DFT results

At the LDA level, Cu3Au-type PtCu3(111) (8.5 Å thick layer) (remark: doubtful) shows a density of states within about 0.2 eV of the Fermi level of 0.374 states/eV per atom. According to PBEsol+DMFT, MoIr2Al (P4/mmm) has a largest lasting moment of a d shell in the paramagnet of 0.135 μB, a largest instantaneous moment of a d shell of 1.764 μB and a mass enhancement of the quasiparticles of 1.077. According to PBEsol, Ge replacing Ga in La3Ga4Cl (I4/mcm) (1/16 substitution) has a substitution energy of -0.26 eV. At the HSE06 level, BaZn3Al4 (P4/mmm) shows a density of states within about 0.4 eV of the Fermi level of 0.295 states/eV per atom. According to r2SCAN+D3(BJ), ordered In0.5Ga0.5AlSe3 (Cm) has a shear modulus (Hill average) of 17.79 GPa, a Young's modulus (Hill average) of 45.86 GPa, an energy of mixing from InAlSe3 and GaAlSe3 in the Cmc21 structure of 4.904 meV/atom and a Poisson's ratio (Hill average) of 0.289. At the LDA level, the (100) surface of Sc3Pt2Al (Immm) (3.5 Å film) shows a density of states within about 0.2 eV of the Fermi level of 1.035 states/eV per atom. At the MACE-MPA-0 (machine-learned potential) level, K4InBr5 (I4/m) shows a volume of 37.9 Å³ per atom. According to HSE06, Fe replacing Zr (12-fold site) in Zr5Te4 (I4/m) (1/15 substitution) has a density of states within about 0.4 eV of the Fermi level of 0.447 states/eV per atom, a spin polarisation near the Fermi level of -2.03 %, a net spin moment of the cell of 1.889 μB and a largest spin moment on one atom of 3.092 μB. At the r2SCAN+SOC level, TiW3(110) (Fm-3m) (11.1 Å thick layer) shows a computed band gap of 0.00 eV. According to r2SCAN+D3(BJ)-ATM, S replacing F (6-fold site) in K2ZnF4 (I4/mmm) (1/20 substitution) has a computed widest gap near the Fermi level of 3.580 eV and a computed gap between filled and empty levels of 0.771 eV. At the AM05 level, Ag5Ga4 (I4/mmm) shows a density of states within about 0.2 eV of the Fermi level of 0.300 states/eV per atom. At the r2SCAN+D3(BJ) level, W4SnS10 (Cm) (remark: doubtful: the gap is so narrow that the bands may be crossed or inverted) shows a computed smallest direct gap of 0.186 eV.